BP (boron phosphide) in P63mc; HSE06 with spin-orbit coupling; excess of the least direct gap over the band gap by HSE06 with spin-orbit coupling 1.93 eV; narrowing of HSE06's band gap by spin-orbit coupling 0.02 eV
SiTe (silicon monotelluride) in P21/c; HSE06 with spin-orbit coupling; excess of the least direct gap over the band gap by HSE06 with spin-orbit coupling 0.11 eV; narrowing of HSE06's band gap by spin-orbit coupling 0.07 eV
Bi4MgS7 in Cm; HSE06 with spin-orbit coupling; excess of the least direct gap over the band gap by HSE06 with spin-orbit coupling 0.00 eV; narrowing of HSE06's band gap by spin-orbit coupling 0.85 eV
NiHfS2 in P3m1; HSE06 with spin-orbit coupling; excess of the least direct gap over the band gap by HSE06 with spin-orbit coupling 0.43 eV; narrowing of HSE06's band gap by spin-orbit coupling 0.01 eV
Cu2InAlSeS3 in P1; HSE06 with spin-orbit coupling; excess of the least direct gap over the band gap by HSE06 with spin-orbit coupling 0.00 eV; narrowing of HSE06's band gap by spin-orbit coupling 0.01 eV